| compound | space group | case | functional | result | experiment |
|---|---|---|---|---|---|
| Nb2S5 | I4/mmm | - | r2SCAN | ρ 2.398 g/cm³; mean nearest-neighbor separation 2.327 angstrom; cell parameter a 6.479 angstrom; length of lattice vector c 11.42 angstrom; average of the 2 shortest interatomic distances from the S site 2.345 angstrom | - |
| PtNi2GeSi2 | Pm, monoclinic | - | PBEsol | ρ 9.467 g/cm³; mean nearest-neighbor separation 2.387 angstrom; cell parameter a 4.857 angstrom; b lattice parameter 3.298 angstrom; length of lattice vector c 9.664 angstrom; angle between the a and c axes of the conventional cell 90.08 degrees | - |
| Ag | - | - | PBEsol | ρ 10.73 g/cm³; mean nearest-neighbor separation 2.869 angstrom; cell parameter a 4.057 angstrom; average of the 12 shortest interatomic distances from the Ag site 2.869 angstrom | density 10.49 g/cm³ (cubic), a = 4.077 Å (fcc, 293 K) |
| K3MoI6 | Fm-3m, cubic | - | r2SCAN | ρ 3.572 g/cm³; mean nearest-neighbor separation 3.157 angstrom; cell parameter a 12.19 angstrom; average distance from the I site to its first coordination shell 2.806 angstrom | - |
| MnBO3 | R-3c | - | PBE | ρ 4.104 g/cm³; mean nearest-neighbor separation 1.521 angstrom; cell parameter a 4.653 angstrom; length of lattice vector c 14.73 angstrom; average of the 6 shortest interatomic distances from the Mn site 2.047 angstrom | - |
| InGaBSb3 | Cm | - | PBE | ρ 5.638 g/cm³; mean nearest-neighbor separation 2.519 angstrom; cell parameter a 22.84 angstrom; b lattice parameter 4.197 angstrom; length of lattice vector c 6.890 angstrom; angle between the a and c axes of the conventional cell 90.12 degrees | - |
| YNbSe4 | P-6m2, hexagonal | - | PBE+D3(BJ) | ρ 5.779 g/cm³; mean nearest-neighbor separation 2.723 angstrom; cell parameter a 3.563 angstrom; length of lattice vector c 13.01 angstrom; average of the 6 shortest interatomic distances from the Y site 2.816 angstrom | - |
| Mo3Fe3Al2 | R-3m, rhombohedral | - | PBEsol | ρ 8.117 g/cm³; mean nearest-neighbor separation 2.484 angstrom; cell parameter a 4.190 angstrom; length of lattice vector c 20.56 angstrom; average of the 14 shortest interatomic distances from the Al site 2.742 angstrom | - |
| RuBi2FeO6 | C2/m, monoclinic | - | PBEsol | ρ 9.194 g/cm³; mean nearest-neighbor separation 2.012 angstrom; cell parameter a 5.698 angstrom; b lattice parameter 5.325 angstrom; length of lattice vector c 7.988 angstrom; angle between the a and c axes of the conventional cell 90.76 degrees | - |
| Pb2HgS2Te | I4mm, tetragonal | - | PBE | ρ 7.500 g/cm³; mean nearest-neighbor separation 2.819 angstrom; cell parameter a 4.188 angstrom; length of lattice vector c 20.36 angstrom; average distance from the Hg site to its first coordination shell 2.609 angstrom | - |
| Mg6As2BiSb | C2, monoclinic | - | PBE | ρ 3.817 g/cm³; mean nearest-neighbor separation 2.740 angstrom | - |
| PbGe2SiTe5 | P3m1 | - | rev-vdW-DF2 | ρ 6.560 g/cm³; mean nearest-neighbor separation 2.881 angstrom; cell parameter a 4.148 angstrom; average of the 6 shortest interatomic distances from the Si site 2.854 angstrom | - |
| SrMgS2 | P4/mmm | - | r2SCAN | ρ 3.140 g/cm³; mean nearest-neighbor separation 2.851 angstrom; cell parameter a 4.041 angstrom; length of lattice vector c 5.702 angstrom; average of the 6 shortest interatomic distances from the S site 2.855 angstrom | - |
| Cr5PtNi4 | P4/mmm | - | PBEsol | ρ 10.15 g/cm³; mean nearest-neighbor separation 2.488 angstrom; cell parameter a 2.488 angstrom; length of lattice vector c 18.23 angstrom; average of the 12 shortest interatomic distances from the Cr site 2.519 angstrom | - |
| Pb3HfTi2O9 | P4mm, tetragonal | - | PBEsol | ρ 8.836 g/cm³; mean nearest-neighbor separation 2.046 angstrom; cell parameter a 3.962 angstrom | - |
| Ti6IrAu | Pm-3 | +3% uniaxial strain along [001] | PBEsol | ρ 8.888 g/cm³; mean nearest-neighbor separation 2.546 angstrom; min. Ti–1NN distance 2.425 angstrom; maximum distance from Ti to its first-shell neighbors 3.119 angstrom; average transverse strain -0.879 % | - |
| HgMg2SeTe2 | Imm2, orthorhombic | - | PBEsol | ρ 5.125 g/cm³; mean nearest-neighbor separation 2.703 angstrom; cell parameter a 4.489 angstrom; b lattice parameter 4.500 angstrom; length of lattice vector c 18.71 angstrom; average of the 4 shortest interatomic distances from the Mg site 2.732 angstrom | - |
| VZr2TaSi4 | Pmm2, orthorhombic | - | PBEsol | ρ 6.859 g/cm³; mean nearest-neighbor separation 2.632 angstrom; cell parameter a 3.599 angstrom; b lattice parameter 7.662 angstrom; length of lattice vector c 4.624 angstrom; average of the 12 shortest interatomic distances from the V site 2.838 angstrom | - |
| Ni | - | -0.75% uniaxial strain along [110] | PBEsol | ρ 9.407 g/cm³; mean nearest-neighbor separation 2.431 angstrom; min. Ni–1NN distance 2.431 angstrom; maximum distance from Ni to its first-shell neighbors 2.450 angstrom; average transverse strain 0.213 % | unstrained Ni (cubic close-packed, Fm-3m): density 8.902 g/cm³ (298 K) |
| Pb3Hg3Se2Te4 | P3m1, trigonal | - | PBEsol | ρ 6.935 g/cm³; mean nearest-neighbor separation 2.847 angstrom; cell parameter a 4.595 angstrom; length of lattice vector c 24.77 angstrom; average of the 4 shortest interatomic distances from the Pb site 3.027 angstrom | - |
| RbNaTa2O6 | P4/mmm, tetragonal | - | PBE | ρ 7.217 g/cm³; mean nearest-neighbor separation 2.166 angstrom; cell parameter a 4.025 angstrom; length of lattice vector c 8.043 angstrom; average of the 12 shortest interatomic distances from the Rb site 2.882 angstrom | - |
| Y | R-3m | at 6 GPa | PBEsol | ρ 5.396 g/cm³; mean nearest-neighbor separation 3.357 angstrom; shortest Y–X distance (X any atom) 3.357 angstrom | Y (hcp, P63/mmc) at ambient pressure: density 4.469 g/cm³ (300 K) |
| KAl2TaO6 | P4mm, tetragonal | - | PBE | ρ 5.212 g/cm³; mean nearest-neighbor separation 2.001 angstrom; cell parameter a 3.884 angstrom; length of lattice vector c 7.814 angstrom; average distance from the Al site to its first coordination shell 1.983 angstrom | - |
| MgHgO2 | P3m1, trigonal | - | PBE | ρ 7.114 g/cm³; mean nearest-neighbor separation 2.053 angstrom; cell parameter a 3.424 angstrom; length of lattice vector c 5.906 angstrom; average of the 4 shortest interatomic distances from the Hg site 2.277 angstrom | - |